Computed values

At the RPBE//rev-vdW-DF2 level, the reaction CH3CH* → CH3* + CH* on Mo(110) shows an activation barrier from the adsorbed reactant of 0.96 eV.
At the r²SCAN+rVV10//rev-vdW-DF2 level, cyclo[C(CH₂CH₃)(O)CCCHCH]* + * → cyclo[C(CH₂CH₃)(O)CCCCH]* + H* over Ru(10-15) (remark: the same calculation in rev-vdW-DF2 missed its lab check) shows an activation barrier from the adsorbed reactant of 0.77 eV.
At the rev-vdW-DF2 level, the dissociation of adsorbed CH₂NC into adsorbed CH₂ and CN on Ni/Si-terminated NiSi(010) (lattice parameters b < a < c) (remark: this method missed its lab check) shows an activation barrier from the adsorbed reactant of 1.12 eV.
At the RPBE//rev-vdW-DF2 level, the reaction RhO(Cp)* → RhO* + (Cp)* on Rh(211) (remark: a bond is so stretched that an adsorbate may be little more than its pieces; the saddle has no imaginary mode on a rigid slab) shows an activation barrier from the adsorbed reactant of 0.16 eV.
According to optB88-vdW//rev-vdW-DF2, the surface reaction CNH_ads → NH_ads + C_ads over Ni(111) (remark: the same calculation in rev-vdW-DF2 missed its lab check) has an activation barrier from the adsorbed reactant of 1.62 eV.
At the RPBE//rev-vdW-DF2 level, the transfer of one nitrogen atom from adsorbed MoNF₅ to the Mo/N-terminated β-Mo₂N(001) surface to leave adsorbed MoF₅ shows an activation barrier from the adsorbed reactant of 0.80 eV.
According to RPBE//rev-vdW-DF2, the reaction Ti(cyclo[CCHCHCHCH])* → Ti* + cyclo[CCHCHCHCH]* on Al-terminated γ-TiAl(110) has an activation barrier from the adsorbed reactant of 2.19 eV.
According to RPBE//rev-vdW-DF2, the elementary step BHCl* + * → BCl* + H* on Ir(111) (remark: the saddle is mainly another motion than the bond's breaking) has an activation barrier from the adsorbed reactant of 0.13 eV.
According to r²SCAN+rVV10//rev-vdW-DF2, surface decomposition of C₂H₅* to CH₃CH* + H* on the Si termination of tetragonal-phase MoSi₂(112) (remark: the same calculation in rev-vdW-DF2 missed its lab check; the barrier may be too low, as DFT didn't follow the whole path) has an activation barrier from the adsorbed reactant of 1.51 eV.
According to r²SCAN+rVV10//rev-vdW-DF2, the reaction Al(EtCp)(CH3)2* → Al(CH3)2* + (EtCp)* on Al/Ir-terminated IrAl(110) (remark: the same calculation in rev-vdW-DF2 missed its lab check) has an activation barrier from the adsorbed reactant of 0.80 eV and an energy of the transition state relative to the gas-phase reactant of -2.94 eV.
According to r²SCAN+rVV10//rev-vdW-DF2, the reaction SiCl2I* → SiCl2* + I* on Co/Si-terminated CoSi(100) (remark: the same calculation in rev-vdW-DF2 missed its lab check; the slab's lower magnetic state isn't used) has an activation barrier from the adsorbed reactant of 0.13 eV.
According to RPBE//rev-vdW-DF2, the reaction Ti(N(CH3)2)2(Cp)* → Ti(N(CH3)2)(Cp)* + N(CH3)2* on Si-terminated C49-TiSi2(021) (axes a < c < b) (remark: the saddle has no imaginary mode on a rigid slab) has an activation barrier from the adsorbed reactant of 0.04 eV.
At the rev-vdW-DF2 level, the CHCCHCHCHC* ⟶ CCHCHCHC* + CH* dissociation on the mixed Ru/Si-terminated (110) facet of RuSi (CsCl type) (remark: this method missed its lab check; the barrier may be too low, as DFT didn't follow the whole path) shows an activation barrier from the adsorbed reactant of 1.52 eV.
At the rev-vdW-DF2 level, CH₃I* → CH₃* + I* on the Al-terminated θ-CuAl₂(001) surface (remark: this method missed its lab check) shows an activation barrier from the adsorbed reactant of 0.58 eV and an energy of the transition state relative to the gas-phase reactant of 0.05 eV.